First-principles data

Compound; Space group; Case; Functional; Remark; Result
hexagonal BaZrS3; #194; -; PET-MAD-S 1.6 (machine-learned potential); -; lowest zone-center optical phonon frequency (negative if imaginary) -50.09 1/cm
rutile (TiO2); -; -; PBE; doubtful; lowest zone-center optical phonon frequency (negative if imaginary) -104.4 1/cm
trigonal BaSr2O3; #164; -; rigid-ion Morse (force field); -; lowest zone-center optical phonon frequency (negative if imaginary) 88.83 1/cm
hexagonal KNbSe2; #194; (0001) plane strained biaxially by -3%, remaining dimensions unchanged; PBE; -; lowest zone-center optical phonon frequency (negative if imaginary) 40.49 1/cm
tetragonal Ca2YCP; #123; -; PET-OMAD-S (machine-learned potential); -; lowest zone-center optical phonon frequency (negative if imaginary) -59.20 1/cm
tetragonal Ag2InSbO5; #99; -; CHGNet 0.3.0 (machine-learned potential); -; lowest zone-center optical phonon frequency (negative if imaginary) 23.01 1/cm
2H-WSSe; -; (0001) in-plane biaxial strain of -2%; PBE+D3(BJ); -; "lowest zone-center optical phonon frequency (negative if imaginary) 29.35 1/cm; one-third of the trace of the high-frequency dielectric tensor 12.45; mean long-wavelength refractive index 3.529"
orthorhombic ordered Zr0.5Ti0.5O2; #65; -; PET-OMAD-S (machine-learned potential); -; lowest zone-center optical phonon frequency (negative if imaginary) -178.0 1/cm